Calculated properties

Calculations on CrFeCoSn (F-43m) with DFT-PBEsol (remark: doubtful) yield a single-crystal elastic constant C44 of 85.12 GPa, a maximum local spin moment of 2.576 μB, a Poisson's ratio (Hill) of 0.341, a polycrystalline P-wave velocity of 5.236 km/s, a polycrystalline transverse sound velocity of 2.575 km/s and an elastic Debye temperature θD of 365.1 K.

Calculations on BiInS₂ (R3̄m) with DFT-PBEsol yield a single-crystal elastic constant C44 of 37.62 GPa, a maximum zone-centre vibrational frequency of the computational cell of 205.2 cm^-1, a Poisson's ratio (Hill) of 0.270, a polycrystalline P-wave velocity of 3.328 km/s, a polycrystalline transverse sound velocity of 1.869 km/s and an elastic Debye temperature θD of 212.2 K.

Calculations on ordered Sr₀.₅Ca₀.₅S (R3̄m) with MACE-MPA-0 (machine-learned potential) yield a single-crystal elastic constant C44 of 41.38 GPa, a Poisson's ratio (Hill) of 0.230, a polycrystalline P-wave velocity of 5.712 km/s, a polycrystalline transverse sound velocity of 3.384 km/s and an elastic Debye temperature θD of 378.8 K.

With SevenNet-0 (machine-learned potential), we obtain for InNiPdSn₂ (P3m1) a single-crystal elastic constant C44 of 14.72 GPa, a Poisson's ratio (Hill) of 0.448, a polycrystalline P-wave velocity of 3.402 km/s, a polycrystalline transverse sound velocity of 1.047 km/s and an elastic Debye temperature θD of 131.0 K.